pseudobrookite Sc2TiO5 by HSE06 → calculated energy band gap 4.92 eV
SrIr2Sn2 in I4/mmm by r2SCAN → avg. Bader charge (Sr) 1.42 e, avg. Bader charge (Ir) -0.98 e, avg. Bader charge (Sn) 0.27 e
Na4BeCl6 in Cc by r2SCAN+rVV10 → ΔE_hull 60 meV per atom, atomisation energy per atom 3.46 eV atom⁻¹, ρ_calc 1.93 g/cm3
orthorhombic SnSe in Cmcm by r2SCAN+rVV10 → tin electric field gradient (V_zz) -15.2 ×10²¹ V/m², η_Q(Sn) 0.86, selenium electric field gradient (V_zz) 1.89 ×10²¹ V/m², η_Q(Se) 0.43
trigonal CsIn(SO4)2 in P-3 by r2SCAN → cesium electric field gradient (V_zz) 5.97 ×10²¹ V/m², η_Q(Cs) 0.00, magnitude of e²qQ/h at the Cs site 0.495 MHz, highest-frequency Cs NQR line 0.106 MHz, indium electric field gradient (V_zz) -1.41 ×10²¹ V/m², η_Q(In) 0.00
orthorhombic Sr2Pd3Sb3 in Immm by r2SCAN+rVV10 → reflectance (λ = 450 nm) 43 %, reflectance (λ = 550 nm) 39 %, reflectance (λ = 633 nm) 42 %, reflectance (λ = 650 nm) 42 %
trigonal PbVTeO6 in P-31c by r2SCAN → m*_DOS (electrons) 5.6 m₀, 300 K effective density of conduction-band states N_C 3.4e+20 cm^-3, spacing of the two lowest conduction bands in the spin channel of the CBM 0.00 eV, hole effective mass m_h* 8.0 m₀, hole density-of-states effective mass 13 m₀, 300 K effective density of valence-band states N_V 1.2e+21 cm^-3
Ba3(PO4)2 in R-3m by r2SCAN → K_0 80 GPa
pyroxene CaCoGe2O6 by r2SCAN+U → stiffness coefficient c11 206 GPa, stiffness coefficient c12 77.6 GPa, stiffness coefficient c13 74.7 GPa, stiffness coefficient c22 145 GPa, stiffness coefficient c23 69.2 GPa, stiffness coefficient c33 219 GPa
tetragonal YMg2Ge in P4/mmm by r2SCAN → d_NN(Mg–Mg) 3.05 Å, nearest-neighbour Y–Ge distance 3.05 Å
La2Ni2Cu3 in C2/m by r2SCAN → mean La Bader volume 22.0 Å^3, mean Ni Bader volume 15.5 Å^3, mean Cu Bader volume 16.2 Å^3
rhombohedral Zr5In2C3 in R-3m by r2SCAN → number of electrons in occupied 4d states per Zr atom 2.8, number of electrons in occupied 5s states per In atom 1.2, DOS-weighted average of E − E_F over occupied In 5s states -5.15 eV, number of electrons in occupied 5p states per In atom 2.2, DOS-weighted average of E − E_F over occupied In 5p states -2.14 eV, number of electrons in occupied 2p states per C atom 3.3